First-principles data

Q: What does r2SCAN+rVV10 shifted to the HSE06 gap give for GaAtCl in C2/m, #12?
A: The 589 nm refractive index for polarization 51° off the c-axis is 2.05, the index of refraction along b at a wavelength of 589 nm is 2.50 and the n(589 nm) at 34° from the a axis is 2.51.